Simulation summary

At the DFT-r2SCAN level, δ-lithium aluminum oxide shows a mean κ_lat at 300 K with no phonon–isotope scattering (r2SCAN phonon BTE) of 20.79 W/m·K and a relative weight of four-phonon processes in the scattering of heat-conducting phonons at 300 K (r2SCAN Boltzmann transport) of 20 %.